First-principles data

PdIr3Ge4 in #6 / PET-OMat-S (machine-learned potential) / lowest zone-center optical phonon frequency (negative if imaginary) 75.67 cm^-1
Zr3Mo3C4Si2 in #164 / SevenNet-l3i5 (machine-learned potential) / lowest zone-center optical phonon frequency (negative if imaginary) 61.26 cm^-1
BAl2N3 in #71 / PBEsol / lowest zone-center optical phonon frequency (negative if imaginary) -705.4 cm^-1 / ε_∞ (isotropic average) 6.546 / orientationally averaged refractive index in the long-wavelength limit 2.558
Ga2SeS in R3m / MACE-MPA-0+D3(BJ) (machine-learned potential) / lowest zone-center optical phonon frequency (negative if imaginary) 66.02 cm^-1
HgMg2S2Se in #156 / PET-OMat-S (machine-learned potential) / lowest zone-center optical phonon frequency (negative if imaginary) 33.58 cm^-1
anti-NiAs-type NbN / PET-OMAD-S (machine-learned potential) / lowest zone-center optical phonon frequency (negative if imaginary) 167.9 cm^-1
ordered Cd0.6Hg0.4S0.8Se0.2 in #160 / Stillinger-Weber (force field) / lowest zone-center optical phonon frequency (negative if imaginary) 39.22 cm^-1
CaMgTe4 in P21/c / PET-OMAD-S (machine-learned potential) / lowest zone-center optical phonon frequency (negative if imaginary) 14.78 cm^-1
FeNiO2 in #123 / PBEsol / lowest zone-center optical phonon frequency (negative if imaginary) -90.66 cm^-1
ordered AlSe0.25S0.75 in #156, cell parameters taken from Ga4SeS3 / PBE+D3(BJ) / lowest zone-center optical phonon frequency (negative if imaginary) 30.66 cm^-1
Mg3As2 in #164, cell parameters taken from Mg3Sb2 / PBE+D3 / lowest zone-center optical phonon frequency (negative if imaginary) -65.04 cm^-1
RuCoAl2 in #123, -0.8% equibiaxial strain in (001) / SevenNet-l3i5 (machine-learned potential) / lowest zone-center optical phonon frequency (negative if imaginary) 139.1 cm^-1
CaCd2As2 in #164 / PBE / lowest zone-center optical phonon frequency (negative if imaginary) 63.58 cm^-1
ordered PbS0.5Se0.5 in #166, +1% equibiaxial strain in (0001) / PBEsol / lowest zone-center optical phonon frequency (negative if imaginary) 50.01 cm^-1
SnHg2S3 in #71 / PET-MAD-S 1.6 (machine-learned potential) / lowest zone-center optical phonon frequency (negative if imaginary) -33.45 cm^-1
rutile SnO2, +2% equibiaxial strain in (001) / SCAN / lowest zone-center optical phonon frequency (negative if imaginary) 144.4 cm^-1
Ti2N2O in I4/mmm / PBE / lowest zone-center optical phonon frequency (negative if imaginary) 204.7 cm^-1
2H-GaAs, +1% equibiaxial strain in (10-10) / Tersoff (force field) / lowest zone-center optical phonon frequency (negative if imaginary) 93.67 cm^-1
Au5Ga in R32 / MACE-MPA-0 (machine-learned potential) / lowest zone-center optical phonon frequency (negative if imaginary) 14.15 cm^-1
Tl2CdGeTe4 in I-42m, +1% uniaxial strain along [001] / PBEsol (remark: doubtful) / lowest zone-center optical phonon frequency (negative if imaginary) -47.20 cm^-1
LiPbN in #131, at 1.5 GPa / PBE / lowest zone-center optical phonon frequency (negative if imaginary) -78.29 cm^-1
trigonal Te, -0.5% equibiaxial strain in (10-10) / PBE+D3(BJ) / lowest zone-center optical phonon frequency (negative if imaginary) 81.39 cm^-1
TiAlNb5Ru7 in #38 / PET-OMat-S (machine-learned potential) / lowest zone-center optical phonon frequency (negative if imaginary) -57.18 cm^-1
CuAl in #123 / PBEsol / lowest zone-center optical phonon frequency (negative if imaginary) 247.6 cm^-1
ordered Cd0.5Zn0.5Se in #186 / r²SCAN / lowest zone-center optical phonon frequency (negative if imaginary) 31.11 cm^-1
rock-salt InTe, -1% equibiaxial strain in (001) / LDA / lowest zone-center optical phonon frequency (negative if imaginary) 82.47 cm^-1
ordered InSe0.5S0.5 in #156 / LDA / lowest zone-center optical phonon frequency (negative if imaginary) 25.38 cm^-1
ordered In0.5Ga0.5Se in #164, (0001)-plane biaxial strain: +2.4%, cell clamped out of plane / PBE+D3(BJ) / lowest zone-center optical phonon frequency (negative if imaginary) 14.75 cm^-1
VFe2Al in Fm-3m / r²SCAN / lowest zone-center optical phonon frequency (negative if imaginary) 256.5 cm^-1
Ni2OSe in R-3m / revPBE / lowest zone-center optical phonon frequency (negative if imaginary) -102.7 cm^-1
ordered Zn0.5Cd0.5O in #123 / LDA / lowest zone-center optical phonon frequency (negative if imaginary) -45.47 cm^-1
Cd6SSe2Te3 in #12 / PET-OMat-S (machine-learned potential) / lowest zone-center optical phonon frequency (negative if imaginary) -39.75 cm^-1